r2SCAN+rVV10 shifted to the HSE06 gap predicts that Y3SBr7 in P3m1 has a zero-frequency electronic refractive index of 1.93, a high-frequency dielectric constant of 3.73, a refractive index at 589 nm of 1.99, a long-wavelength birefringence of 0.064, an optical anisotropy Δn (589 nm) of 0.074 and an Abbe no. of 24.